Simulation summary

Calculations on the V_Y× defect in La3ScTe6Y2 (C2/m, monoclinic) (36-atom cell, from the pure elements) with PBEsol yield a formation energy of 1.2 eV.

With r2SCAN+SOC, we obtain for the Pd_i× defect in Ba5BiPd2 (Fmmm, orthorhombic) (32-atom cell, from the pure elements) (remark: doubtful: it includes the strain energy of another functional's geometry) a formation energy of -0.1 eV.

Calculations on the Nb_Zr× defect in C3Nb2Zr2 (R-3m, rhombohedral) (28-atom cell, from the pure elements) with vdW-DF3-opt2 (remark: doubtful: it includes the strain energy of another functional's geometry) yield a formation energy of 0.4 eV.

With LDA, we obtain for the V_Ag× defect in AgBiBr2S (Cmcm, orthorhombic) (30-atom cell, from the pure elements) (remark: doubtful: it includes the strain energy of another functional's geometry) a formation energy of 0.7 eV.

With LDA, we obtain for the Ge_Sn× defect (next to 1 Ge, 2 Si and 1 Sn) in Ge6SiSn5 (P1, triclinic) (24-atom cell, from the pure elements) (remark: doubtful: it includes the strain energy of another functional's geometry) a formation energy of 0.0 eV.

Calculations on a neutral Cu vacancy (site 3 of 3) in Mg2Cu5Ga4 (Fmmm) (33-atom cell, from the pure elements) with LDA (remark: doubtful: it includes the strain energy of another functional's geometry) yield a formation energy of 0.8 eV.

Calculations on the V_Sb× defect (site 1 of 2) in Al6As3PSb2 (P3m1, trigonal) (48-atom cell, from the pure elements) with MACE-MPA-0 (machine-learned potential) yield a formation energy of 2.4 eV.

Calculations on a neutral In interstitial in Sc3Ru2In3 (P31m) (24-atom cell, from the pure elements) with PET-OMat-S (machine-learned potential) yield a formation energy of 1.7 eV.

Calculations on a neutral Se interstitial in Cr2GaSe4 (Fd-3m) (28-atom cell, from the pure elements) with MACE-MPA-0 (machine-learned potential) yield a formation energy of 1.7 eV.

With r2SCAN+rVV10, we obtain for the V_Na× defect in CsHgNaS2 (C2/m, monoclinic) (30-atom cell, from the pure elements) a formation energy of 3.4 eV.

With OFR2, we obtain for the Ar_i× defect in NbO4Sr2 (I4/mmm, tetragonal) (35-atom cell, from the pure elements) (remark: doubtful: it includes the strain energy of another functional's geometry) a formation energy of 2.3 eV.

With PBEsol, we obtain for the V_Sr× defect (14-fold site) in Ge2SbSr5 (Fmmm, orthorhombic) (32-atom cell, from the pure elements) a formation energy of 1.1 eV.

Calculations on the Au_Ir× defect (site 1 of 3) in AuIr5Zn6 (Immm, orthorhombic) (24-atom cell, from the pure elements) with HSE06 (remark: doubtful: it includes the strain energy of another functional's geometry) yield a formation energy of -0.3 eV.

Calculations on a neutral Al-on-Ni antisite in Ni2Cu3Al3 (P-62m) (24-atom cell, from the pure elements) with MS-PBEl (remark: doubtful: it includes the strain energy of another functional's geometry) yield a formation energy of 1.7 eV.

With PET-MAD-S 1.6 (machine-learned potential), we obtain for the Al_Zr× defect in Al8NiZr2 (P4/mmm, tetragonal) (33-atom cell, from the pure elements) a formation energy of 2.3 eV.

Calculations on the V_Ti× defect (site 2 of 2) in O8Ti3Zr (P-4m2, tetragonal) (48-atom cell, from the pure elements) with r2SCAN yield a formation energy of 16.8 eV.